Calculated properties

1. a free-standing (100) film of 6 cation layers cut from β (C2/m) Ga2O3, indexed on a 12.2 × 3.0 × 5.8 Å cell, 2×1 cell, bare, doped with 1 Sn for Ga and 1 N for O per 35 Å² cell, dopants in the second cation layer: r2SCAN on r2SCAN+rVV10 geometries (remark: not checked against measurements) solution energy (taking up rutile SnO2 and NH3 and giving off β-Ga2O3 and H2O) 1.808 eV per Sn, change on doping in the vacuum-level step (face near the dopants minus far face) -0.22 eV
2. the aqueous half-reaction [VOF3(OH)(H2O)]⁻ + e⁻ ⇌ [VOF3(OH)]²⁻ + H2O: ωB97M-V/C-PCM//B3LYP-D4 with no outer waters and a literature proton hydration energy (remark: the same calculation in ωB97M-V/SMD missed its lab check) standard reduction potential vs SHE 0.50 V
3. polar orthorhombic (Pca21) Hf0.5Zr0.5O2 with Ti on 12.5% of the cation sites, coherently strained (001) film, -2% biaxial, disorder represented by one Hf14Zr14Ti4O64 quasirandom cell, single ferroelectric domain, 1-axis long, 3-axis parallel to the fluorite-referenced polarization: r2SCAN (remark: not checked against measurements) piezoelectric constant e33 -0.99 C/m², piezoelectric constant e31 -2.13 C/m², piezoelectric constant e32 -2.23 C/m², piezoelectric constant e15 -0.32 C/m², piezoelectric constant e24 0.90 C/m²
4. Ni3Al (Pm-3m), interstitial Br, most stable site, Br next to 6 Ni, host Ni displaced off the lattice sites, Br taken from Br2 gas: PBEsol on rescaled r2SCAN geometries (remark: not checked against measurements; run without spin, though r2SCAN would give the crystal moments; the small cell strains the interstitial, raising its energy) solution energy (without zero-point energy) 5.06 eV, solution energy (with zero-point energy from r2SCAN) 5.10 eV
5. In2O3 in the amorphous state, In atom (bonded to 5 O; to 4 O without the defect; 3.25 Å from the defect) at an O vacancy holding one H (charge -1; as H on metal; the missing O was bonded to 3 In; nearest metals In at 1.7 Å, In at 1.9 Å, In at 2.2 Å, In at 3.3 Å and In at 3.7 Å): HSE06 on r2SCAN geometries (remark: such values missed their lab check, which had only other elements; a learned potential made the glass; the structure isn't a minimum in HSE06; it may ionize in a larger cell; metals trap two of the electrons, and in HSE06 such forms are almost never as stable as charge +1) quadrupole coupling C_Q of ¹¹⁵In -175 MHz
6. wurtzite AlN co-doped with Ga (16.7% of cation sites) and Gd (16.7% of cation sites), σ = 0, Al32Ga8Gd8N48 SQS (one configuration), homogeneous P reversal, wurtzite → h-BN-like → inverted wurtzite: r2SCAN+rVV10 (remark: this method missed its lab check; real films switch at far lower fields) intrinsic coercive field from the path's steepest slope (forward) 33.3 MV/cm, intrinsic coercive field from the path's steepest slope (backward) 33.2 MV/cm
7. pristine (100) face of TiC, ordered monolayer of the carboxylic acid C9H18O2 (R-COOH → RCOO* + ½ H2, R = octyl): BEEF-vdW on rev-vdW-DF2 geometries (remark: not checked against measurements; a small difference, which magnifies errors) reaction energy per added molecule (on going from 3.57 to 4.29 per nm², negative if favourable) -1.5 eV, reaction energy per added molecule (on going from 4.29 to 5.36 per nm², negative if favourable) 0.0 eV
8. reaction Cu(hfac)2* → Cu(hfac)* + hfac* on Al-terminated θ-CuAl2(001) precovered with 1.6 CH3CH(CH2)CH3 per nm², 1.83 nm² cell, hfac: hexafluoroacetylacetonate: rev-vdW-DF2 (remark: this method missed its lab check on clean surfaces' barriers; the layer has a lower arrangement that the search missed; the saddle has no imaginary mode on a rigid slab; the surface itself rearranges) energy of the transition state relative to the gas-phase reactant -6.05 eV, energy of the transition state less that on the clean surface, both relative to the gas -0.25 eV
9. periclase (magnesium oxide), Na–N defect pair (Na_{Mg}–N_{O}), charge -1, spin 1/2, about C4v symmetry, nucleus: O with 6 Mg at 2.08 to 2.13 Å, 3.01 Å from the atom with the most spin, mean of 4 alike: r2SCAN on HSE06 geometries (remark: in a test radical the isotropic part was over 25% off the all-electron value) isotropic ¹⁷O hyperfine coupling a 2.05 MHz, axial ¹⁷O hyperfine coupling b (A∥ = a + 2b) -0.14 MHz
10. Ga vacancy near the Al2SiO5/GaN(0001) interface, in the GaN, 3.5 Å away from interface 1 with Al2SiO5, gallium face (0001): HSE06 (remark: one site in one model; the defect moves or rebonds away from this site; includes a wider rearrangement of the stack; an unsure charge correction; this method missed its lab check) transition level above valence band of GaN (+4/+3) 0.77 eV
11. aqueous oxidation of the Si-As bond of SiH2(OH)-AsH2 (a cluster model of arsenic-doped silicon) by ClO⁻, +3 explicit H₂O, c(etchant) = 1 mol/L, stepwise oxidation, alternative to the most favorable path found: LC-ωPBE-D3(BJ)/SMD//B3LYP-D4 (remark: this method missed its lab check; only the oxidant's O transfer was searched, and its Cl transfer may be much faster) Gibbs energy barrier at 25 °C (largest rise from the reactants or any minimum reached first) 67.6 kJ/mol
12. amorphous oxide of Ga and Zn in the atomic ratio 1:5, Ga atom (neighbours O at 1.83, 1.83, 1.89 and 1.90 Å; nearest metal Ga at 3.15 Å; 4.43 Å from the defect) at an O vacancy holding one H (charge 0; as H on metal; the missing O was bonded to 2 Ga and 1 Zn; nearest metals Ga at 1.8 Å, Ga at 1.8 Å, Zn at 1.9 Å, Zn at 3.3 Å and Zn at 3.4 Å): LAK on r2SCAN geometries (remark: not checked against measurements; a learned potential made the glass; it may ionize in a larger cell; the isotropic part lacks core polarization; this form is never the stable one in HSE06) isotropic ⁶⁹Ga hyperfine coupling 42.0 MHz, principal ⁶⁹Ga hyperfine value (smallest in size) 40.4 MHz, principal ⁶⁹Ga hyperfine value (middle in size) 40.9 MHz, principal ⁶⁹Ga hyperfine value (largest in size) 44.6 MHz
13. molybdenum atom in place of aluminum at the Σ5 [001](310) symmetric tilt grain boundary in L12 Al3Sc, solute coverage of one atom per 1.06 nm²: r2SCAN (remark: not checked against measurements) segregation energy from a substitutional site in bulk Al3Sc (negative if bound) (most stable site) -1.57 eV
14. non-crystalline Al2O3 with 7.2 surface OH per nm², reaction O-H* + TiCl4 → O-TiCl3* + HCl (first ligand exchange), periodic surface cell, 1.11 nm²: RPBE//r2SCAN+rVV10 (remark: r2SCAN+rVV10 missed its lab check on barriers; a lower path may exist; one patch of a glass that a learned potential made; other bonds change too) activation barrier (from the adsorbed state) 0.01 eV, transition-state energy (relative to the separated reactants) 0.40 eV, reverse barrier (from the adsorbed products) 0.46 eV, overall barrier (largest rise from any state to a later one, desorption included) 0.40 eV
15. amorphous In-Ga-Zn oxide (In:Ga:Zn = 10:1:1), hydroxyl's H at interstitial H (charge -1; with two electrons trapped on metals): r2SCAN (remark: such values missed their lab check, which had only other elements; a learned potential made the glass; most sites may ionize in a larger cell; some sites aren't minima in HSE06; most sites include a lasting rearrangement of the glass; most sites are probably less stable than at charge +1) size of the quadrupole coupling C_Q of ²H (mean over 30 sites) 0.244 MHz, size of the quadrupole coupling C_Q of ²H (lowest of 30 sites) 0.155 MHz, size of the quadrupole coupling C_Q of ²H (highest of 30 sites) 0.291 MHz, scatter (1σ) of the size of the quadrupole coupling C_Q of ²H (over 30 sites) 0.035 MHz, size of the quadrupole coupling C_Q of ²H (mean over the 7 sites where its O is bonded to 2 In) 0.226 MHz, size of the quadrupole coupling C_Q of ²H (mean over the 3 sites where its O is bonded to 2 In and 1 Ga) 0.231 MHz
16. amorphous ZrF4, reaction Zr(acac)2* + F* + Sn(acac)2(g) → Zr(acac)3* + SnF(acac)(g) at a top Zr atom (originally bonded to 6 F), 1.39 nm² cell: RPBE//r2SCAN+rVV10 (remark: not checked against measurements; a state may be metastable; crowded by its periodic images; one site of one small amorphous model) reaction energy of the ligand's uptake 1.35 eV
17. non-crystalline In–Ga–Zn oxide with [In]:[Ga]:[Zn] = 3:1:1, In atom (bonded to 6 O; to 5 O without the defect; 3.73 Å from the defect) at an O vacancy (charge 0; the missing O was bonded to 2 In and 2 Zn; nearest metals Zn at 1.5 Å, In at 1.9 Å, In at 2.3 Å, Zn at 2.3 Å and Zn at 3.5 Å): LAK on r2SCAN geometries (remark: such values missed their lab check, which had only other elements; a learned potential made the glass; it may ionize in a larger cell) quadrupole coupling C_Q of ¹¹⁵In 292 MHz
18. MoO2Cl2/hydroxylated m-ZrO2(001), bridging OH density 7.5 nm⁻², non-dissociative adsorption, θ = 0.93 nm⁻²: r2SCAN+rVV10 (remark: partly dissociated, with a bond stretched by over 18%; distant slab atoms move, so it may depend on the cell's size) deformation energy of the surface 1.97 eV, deformation energy of the adsorbate 2.22 eV, interaction energy of the deformed adsorbate and surface -6.27 eV, nonlocal dispersion term of the adsorption energy -0.58 eV, zero-point energy change on adsorption 0.03 eV, highest harmonic wavenumber of the adsorbate 1016 cm-1
19. gaseous ZrCl(NMe2), name: chloro(dimethylamido)zirconium: G0W0@ωB97X-D3(BJ)//ωB97X-D3(BJ) (remark: not checked against measurements; a ground state's spin is unsure) binding energy of occupied level 7 (counted from the highest, with levels of like energy grouped) 12.0 eV, binding energy of occupied level 8 (counted from the highest, with levels of like energy grouped) 13.6 eV, binding energy of occupied level 9 (counted from the highest, with levels of like energy grouped) 14.3 eV, binding energy of occupied level 10 (counted from the highest, with levels of like energy grouped) 15.5 eV, binding energy of occupied level 11 (counted from the highest, with levels of like energy grouped) 16.0 eV, binding energy of occupied level 12 (counted from the highest, with levels of like energy grouped) 20.3 eV
20. reaction Hf(CH3O)(MeCp)2* → Hf(MeCp)2* + CH3O* on Hf/N-terminated HfN(100): harmonic transition-state theory on r2SCAN+rVV10//rev-vdW-DF2 (remark: the same calculation in rev-vdW-DF2 missed its lab check on barriers) log10 of the forward rate constant in s⁻¹ (200 °C) 2.2, log10 of the forward rate constant in s⁻¹ (300 °C) 4.1, log10 of the forward rate constant in s⁻¹ (400 °C) 5.5, log10 of the backward rate constant in s⁻¹ (300 °C, per site at unit coverages) 4.4
21. non-crystalline In–Ga–Zn oxide with [In]:[Ga]:[Zn] = 4:1:1, Zn atom (bonded to 4 O; 3.59 Å from the defect) at an O vacancy with one H 3.7 Å away (charge -1; as H on metal; the missing O was bonded to 4 In; the metals nearest to the vacant site are Ga at 1.7 Å, In at 1.7 Å, In at 1.8 Å, In at 3.2 Å and Zn at 3.6 Å): HSE06 on r2SCAN geometries (remark: such values missed their lab check; a learned potential made the glass; it may ionize in a larger cell; metals trap two of the electrons, and in HSE06 such forms are almost never as stable as charge +1) quadrupole coupling C_Q of ⁶⁷Zn -37.5 MHz
22. layered hexagonal (held flat) ZnS with Cd on 25% of the cation sites, stress-free, one quasi-random Zn36Cd12S48 cell: r2SCAN+rVV10 volume per cation site 41.12 Å³, c/a ratio 1.435
23. a Ga vacancy near the interface of SiO2 on the polar faces of GaN, 5.9 Å into the GaN from interface 1, the Ga face, (0001), of GaN against SiO2, at a site bonded to 4 N: HISS (remark: one site in one model; not converged with the cell's size; an unsure charge correction; the same calculation in HSE06 missed its lab check) transition level above valence band of GaN (-1/-2) 2.11 eV, transition level above valence band of GaN (-2/-3) 2.54 eV
24. 4H-silicon carbide (P6_3mc), O–N defect pair (O_{C}–N_{C}), hh configuration (hexagonal C site + hexagonal C site), total magnetic moment 1 μB for q = +2 and 0 μB for q = +1, metastable configuration for q = +1: HSE06 (remark: the pair isn't bound at some charges; such barriers missed their lab check, and real ones can be far lower) classical capture barrier from the configuration-coordinate curves (hole capture at charge +1) 0.10 eV, Marcus capture barrier (hole capture at charge +1) 0.25 eV